DFT results

We ran HSE06 on r2SCAN geometries on an O atom (bonded to 2 In, 1 Ga and 1 Zn; 2.73 Å from the defect) at an O vacancy holding two H (charge 0; as two H on metals; the missing O was bonded to 2 In and 1 Ga; nearest metals Ga at 1.9 Å, In at 2.0 Å, In at 2.5 Å, Zn at 3.1 Å and Ga at 3.4 Å) in amorphous InGaZnO4 (cooled at 3 K/ps) (remark: such values missed their lab check; a learned potential made the glass) and found that its quadrupole coupling C_Q of ¹⁷O is 3.14 MHz.